Calculated properties

With LAK on r2SCAN geometries, we obtain for an O atom (bonded to 2 Ga and 1 Zn; 2.78 Å from the defect) at an O vacancy holding one H (charge +1; as H on metal; the missing O was bonded to 1 In, 2 Ga and 1 Zn; nearest metals Ga at 1.9 Å, Ga at 2.2 Å, In at 2.3 Å, Zn at 2.5 Å and Ga at 3.0 Å) in underdense amorphous InGaZnO4 of density 4.75 g/cm³ (remark: such values missed their lab check; a learned potential made the glass) a ¹⁷O NMR quadrupolar coupling parameter C_Q of 5.30 MHz.

Calculations on an O atom (bonded to 1 In and 2 Zn at 1.91 to 2.13 Å) in amorphous oxide with a metal composition of In:Ga:Zn = 4:2:3 (sample 4, generated by quenching, no defect introduced) with LAK on r2SCAN geometries (remark: such values missed their lab check; a learned potential made the glass) yield a ¹⁷O NMR quadrupolar coupling parameter C_Q of 3.79 MHz.